| formula | space group | system | theory | result |
|---|---|---|---|---|
| rhombohedral Y<sub>2</sub>CoTiO<sub>6</sub> | No. 148 | - | r²SCAN-L | D(E) averaged from about 0.2 eV below to about 0.2 eV above E<sub>F</sub> 0.809 states/eV per atom; spin polarization near the Fermi level -23.41 %; largest on-site spin moment 1.772 μB |
| AuHf₃N | #221 | ε_biax = -1% in the (110) plane | r²SCAN+D3(BJ)-ATM | D(E) averaged from about 0.2 eV below to about 0.2 eV above E<sub>F</sub> 0.498 states/eV per atom; strain energy 3.395 meV atom⁻¹; mean biaxial stress (tension positive) -3.340 GPa |
| monoclinic Fe<sub>2</sub>Pt<sub>4</sub>SeS<sub>3</sub> | No. 8 | - | DFT-PBEsol | D(E) averaged from about 0.2 eV below to about 0.2 eV above E<sub>F</sub> 0.589 states/eV per atom |
| trigonal CoNi<sub>3</sub>SiGe | No. 156 | - | WC | D(E) averaged from about 0.2 eV below to about 0.2 eV above E<sub>F</sub> 0.578 states/eV per atom |
| TiAlMo5 | Fmm2 | at 1.5 GPa | DFT (r2SCAN) | D(E) averaged from about 0.2 eV below to about 0.2 eV above E<sub>F</sub> 0.668 states/eV per atom |
| 4H-Ag | P63/mmc | -2% uniaxial strain along [0001] | SCC-DFTB (tight binding) | D(E) averaged from about 0.2 eV below to about 0.2 eV above E<sub>F</sub> 0.345 states/eV per atom; mean magnitude of the group velocity on the Fermi surface 11.41 10⁵ m/s |
| tetragonal Zr<sub>2</sub>PdNi<sub>3</sub>In<sub>2</sub> | No. 115 | - | WC | D(E) averaged from about 0.2 eV below to about 0.2 eV above E<sub>F</sub> 0.755 states/eV per atom |
| NiAgSn6 | R-3 | - | DFT-PBEsol | D(E) averaged from about 0.2 eV below to about 0.2 eV above E<sub>F</sub> 0.439 states/eV per atom |
| CrCo | Pnma | - | optB86b-vdW | D(E) averaged from about 0.2 eV below to about 0.2 eV above E<sub>F</sub> 1.196 states/eV per atom |
| tetragonal TiFe<sub>2</sub>In | No. 123 | - | WC | D(E) averaged from about 0.2 eV below to about 0.2 eV above E<sub>F</sub> 0.916 states/eV per atom; mean magnitude of the group velocity on the Fermi surface 2.343 10⁵ m/s; spin polarization near the Fermi level -5.88 %; largest on-site spin moment 1.955 μB |
| rhombohedral Ti<sub>2</sub>Se<sub>3</sub> | No. 166 | +2% uniaxial strain along [11-20], other dimensions held | hybrid DFT (HSE06) | D(E) averaged from about 0.2 eV below to about 0.2 eV above E<sub>F</sub> 0.395 states/eV per atom |
| tetragonal Mg<sub>3</sub>La<sub>4</sub>Ge | No. 123 | +1.5% biaxial strain in the (110) plane | DFT (r2SCAN) | D(E) averaged from about 0.2 eV below to about 0.2 eV above E<sub>F</sub> 0.950 states/eV per atom; strain energy 3.313 meV atom⁻¹; mean biaxial stress (tension positive) 1.170 GPa |